First-principles data

Compound  Space group  System  Method  Result
ZrTiN2  P4/mmm  -  DFT (PBEsol)  a 3.118 angstrom; length of lattice vector c 4.398 angstrom; mass density 6.489 g/cc; average nearest-neighbor distance 2.199 angstrom
MoWV2S8  P-6m2, #187  (0001) biaxial strain, ε = +1.5%  rev-vdW-DF2  a 3.212 angstrom; length of lattice vector c 24.02 angstrom; mass density 4.936 g/cc; average nearest-neighbor distance 2.393 angstrom; shortest bond length from V to its first coordination sphere 2.365 angstrom; longest V–neighbour distance in the first coordination sphere 2.366 angstrom